Computed values

Q: What does linear response in PBEsol give for BaPd5 [P6/mmm]?
A: The electron-phonon coupling λ is 0.36.